We ran HSE06 on r²SCAN geometries on an In atom (bonded to 6 O at 2.06 to 2.37 Å) in low-density amorphous InGaZnO4 (5.53 g/cm³) (defect-free, quenched sample 3) (remark: such values missed their lab check, which had only other elements; a learned potential made the glass) and found that its ¹¹⁵In NMR quadrupolar coupling parameter C_Q is 149 MHz.
We ran ωB97M-V//r²SCAN+rVV10 on CoCp2 adsorbed on bare α-quartz SiO2(0001), closed by siloxane bridges (coverage 0.70 per nm², intact) (remark: not checked against measurements) and found that its Ead (negative values indicate attraction to the surface) is -0.50 eV.